Simulation summary

At the r2SCAN level, a (1 1 0) slab of HP3-SiS2 shows a surface energy of 0.67 J/m².

According to r2SCAN+rVV10, a (01-12) slab of MgHgTe2 (R-3m) has a surface energy of 0.24 J/m².